Task: estimate the r²SCAN result for C2MoTiV (space group R3m).
Answer: mean density of states in a window of roughly ±0.2 eV centred on EF 0.386 states/eV per atom, VRH shear modulus G 144.5 GPa, Young's modulus (Voigt–Reuss–Hill average) 362.0 GPa, elastic tensor component C11 467.7 GPa, elastic tensor component C12 105.7 GPa and elastic tensor component C13 147.0 GPa

As measured, OsSe2 (Pa-3) has a formation enthalpy of -120.1 kJ/mol (298.15 K).
Task: estimate the PET-OMat-S+D3(BJ) (machine-learned potential) result for OsSe2 (space group Pnnm).
Answer: heat of formation -0.22 eV/atom